We ran transition-state theory on HSE06-D3(BJ)//r2SCAN+rVV10 on the reaction [C4H12NSi]* + CoCp(CO)2 → [C4H12NSi]Co(C5H5)(CO)* + CO (CoCp(CO)2 = dicarbonyl(cyclopentadienyl)cobalt) at a full inhibitor layer of bis(dimethylamino)dimethylsilane (bound by SiMe2(NMe2)2 + H* → SiC4H12N* + C2H7N; 2.1 per nm²) on a-SiO2 (4.1 OH/nm²) (A = 1.45 nm², P = 10 Pa) (remark: not checked against measurements; its electronic state is in doubt; one patch of a glass that a learned potential made; the slab has a lower form; with estimated vibrations) and found that its Arrhenius activation energy referenced to the adsorbed state at 250 °C is 2.03 eV, its log10 of the forward rate constant from the adsorbed state (s⁻¹) at 250 °C is -6.8, its log10 of the back-reaction rate constant in s⁻¹ at 250 °C is 11.3 and its log10 of the fraction of impinging molecules that react at 250 °C is -18.7. When the reaction MoO2Cl2 → MoO2Cl* + Cl* at a full inhibitor layer of iodoethane (bound by EtI → C2H5* + I*; 1.7 per nm²) on clean (100) surface of TiN (A = 1.78 nm², P = 10 Pa) is calculated with transition-state theory on optB88-vdW//r2SCAN+rVV10 (remark: not checked against measurements; with estimated vibrations), the Arrhenius activation energy referenced to the adsorbed state at 400 °C is 0.51 eV, the log10 of the forward rate constant from the adsorbed state (s⁻¹) at 400 °C is 9.4, the log10 of the back-reaction rate constant in s⁻¹ at 400 °C is 10.4 and the log₁₀ of the forward reaction rate per surface site (s⁻¹) at 400 °C, back reaction ignored is 4.2. When the reaction Ru(EtCp)2 → C14H17Ru* + H* (by C-H scission, with the H going to the surface's O; Ru(EtCp)2 = bis(ethylcyclopentadienyl)ruthenium) at a full inhibitor layer of butanethiol (bound by BuSH → C4H9S* + ½ H2; 5.7 per nm²) on Ru(0001)-(2×2)-O (0.25 ML, hcp sites) (A = 1.76 nm², P = 10 Pa) is calculated with transition-state theory on rev-vdW-DF2//r2SCAN+rVV10 (remark: not checked against measurements; from a constrained structure, not a true saddle; the inhibitors move aside, over an unknown barrier; with estimated vibrations), the Arrhenius activation energy referenced to the adsorbed state at 250 °C is 4.99 eV, the log10 of the forward rate constant from the adsorbed state (s⁻¹) at 250 °C is -34.6 and the log10 of the fraction of impinging molecules that react at 250 °C is -49.7. We ran transition-state theory on optB88-vdW//r2SCAN+rVV10 on the reaction F* + MoOCl4 → Cl* + MoOFCl3 on amorphous HfO2 with 6.7 × 10¹⁴ F atoms/cm² (A = 1.19 nm², P = 10 Pa) (remark: r2SCAN+rVV10 missed its lab check on sticking probabilities; one patch of a glass that a learned potential made; the slab has a lower form; with estimated vibrations) and found that its Arrhenius activation energy referenced to the adsorbed state at 250 °C is 1.12 eV, its log10 of the forward rate constant from the adsorbed state (s⁻¹) at 250 °C is 2.0, its log10 of the back-reaction rate constant in s⁻¹ at 250 °C is 4.3 and its log10 of the fraction of impinging molecules that react at 250 °C is -1.9. We ran transition-state theory on HSE06-D3(BJ)//r2SCAN+rVV10 on the reaction N-H* + Ru(acac)2(CO)2 → N-Ru(acac)(CO)2* + Hacac (Ru(acac)2(CO)2 = bis(acetylacetonato)dicarbonylruthenium) on amorphous Si3N4 with 4.3×10¹⁴ cm⁻² NH2 and 4.3×10¹⁴ cm⁻² NH (A = 2.33 nm², P = 10 Pa) (remark: r2SCAN+rVV10 missed its lab check on sticking probabilities; its edge-sharing tetrahedra may be unusually reactive; one patch of a glass that a learned potential made; the saddle may be that of another motion; the slab has a lower form) and found that its Arrhenius activation energy referenced to the adsorbed state at 250 °C is 1.30 eV, its log10 of the forward rate constant from the adsorbed state (s⁻¹) at 250 °C is 0.0, its log10 of the back-reaction rate constant in s⁻¹ at 250 °C is 10.8 and its log10 of the fraction of impinging molecules that react at 250 °C is -9.8. We ran transition-state theory on optB88-vdW//r2SCAN+rVV10 on the reaction MoCl5 → MoCl4* + Cl* at a full inhibitor layer of octylphosphonic acid (bound by OctPO3H2 → PC8H18O3* + ½ H2; 5.4 per nm²), less one molecule per cell, on clean W(110) surface (A = 1.48 nm², P = 10 Pa) (remark: not checked against measurements; an inhibitor lifts off the surface, over an unknown barrier; from a constrained structure, not a true saddle; includes a rearrangement of the surface; other bonds change too; the adsorbed precursor is ionized, so this holds only at about one per cell; the inhibitors move aside, over an unknown barrier; the reference layer relaxed to a lower form; the top may be a constrained point on the way into the layer; the top may be too high; with estimated vibrations) and found that its Arrhenius activation energy referenced to the adsorbed state at 400 °C is 1.49 eV and its log10 of the forward rate constant from the adsorbed state (s⁻¹) at 400 °C is 0.6. We ran transition-state theory on optB88-vdW//r2SCAN+rVV10 on the reaction Si(nPr)(OMe)3 → C6H15O3Si* + H* (by C-H scission; Si(nPr)(OMe)3 = trimethoxy(propyl)silane) on clean (001) surface of C54-type TiSi2 (A = 1.57 nm², P = 10 Pa) (remark: r2SCAN+rVV10 missed its lab check on sticking probabilities; a lower, reacted state exists; includes a rearrangement of the surface; the slab has a lower form) and found that its Arrhenius activation energy referenced to the adsorbed state at 250 °C is 1.04 eV and its log10 of the forward rate constant from the adsorbed state (s⁻¹) at 250 °C is 3.2. When the reaction [C5H4N]* + Ru(PhEt)(Et-chd) → [C5H4N]Ru(PhEt)* + Et-chd (Ru(PhEt)(Et-chd) = (1-ethyl-1,4-cyclohexadiene)(ethylbenzene)ruthenium) at a full inhibitor layer of pyridine (bound by pyridine → C5H4N* + ½ H2; 4.7 per nm²) on clean Cu(111) surface (A = 1.48 nm², P = 10 Pa) is calculated with transition-state theory on r2SCAN+rVV10 (remark: not checked against measurements; a surface atom is drawn up, over an unknown barrier; from a constrained structure, not a true saddle; with estimated vibrations), the Arrhenius activation energy referenced to the adsorbed state at 250 °C is 3.77 eV, the log10 of the prefactor of the reaction from the adsorbed state in s⁻¹ at 250 °C is 15.9, the log10 of the forward rate constant from the adsorbed state (s⁻¹) at 250 °C is -20.5 and the log10 of the fraction of impinging molecules that react at 250 °C is -33.8. We ran transition-state theory on rev-vdW-DF2//r2SCAN+rVV10 on the reaction pyridine → C5H4N* + H* (by C-H scission, on the surface's metal atoms) on uncovered cubic TaN(100) in a distorted form (A = 1.54 nm², P = 10 Pa) (remark: this method missed its lab check on sticking probabilities; a structure isn't fully relaxed; its electronic state is in doubt; the ideal slab's distortion is peculiar to this cell) and found that its Arrhenius activation energy referenced to the adsorbed state at 250 °C is 1.20 eV, its log10 of the forward rate constant from the adsorbed state (s⁻¹) at 250 °C is 2.6, its log10 of the back-reaction rate constant in s⁻¹ at 250 °C is 0.2 and its log10 of the fraction of impinging molecules that react at 250 °C is 0.0. We ran transition-state theory on optB88-vdW//r2SCAN+rVV10 on the reaction Ge-H* + Ru(tmm)(CO)3 → Ge-Ru(CO)3(tmm·H)* (Ru(tmm)(CO)3 = tricarbonyl(trimethylenemethane)ruthenium) at a full inhibitor layer of (dimethylamino)trimethylsilane (bound by SiMe3(NMe2) + H* → SiC3H9* + C2H7N; 3.3 per nm²) on Si0.5Ge0.5(100) with OH on each dimer's Si and H on its Ge, on alternate sides of the row (A = 1.22 nm², P = 10 Pa) (remark: not checked against measurements; a structure isn't fully relaxed; from a constrained structure, not a true saddle; one random arrangement of the alloy; with estimated vibrations) and found that its Arrhenius activation energy referenced to the adsorbed state at 250 °C is 4.71 eV, its log10 of the forward rate constant from the adsorbed state (s⁻¹) at 250 °C is -32.5 and its log10 of the fraction of impinging molecules that react at 250 °C is -45.1. We ran transition-state theory on rev-vdW-DF2//r2SCAN+rVV10 on the reaction Hf(NEtMe)4 → HfC9H24N3* + C3H8N* (Hf(NEtMe)4 = tetrakis(ethylmethylamido)hafnium) on clean (010) surface of orthorhombic NiSi (Pnma, b < a and b < c) (A = 2.26 nm², P = 10 Pa) (remark: this method missed its lab check on sticking probabilities; the slab has a lower form) and found that its Arrhenius activation energy referenced to the adsorbed state at 250 °C is 0.19 eV, its log10 of the forward rate constant from the adsorbed state (s⁻¹) at 250 °C is 11.4, its log10 of the back-reaction rate constant in s⁻¹ at 250 °C is 6.6 and its log10 of the fraction of impinging molecules that react at 250 °C is 0.0.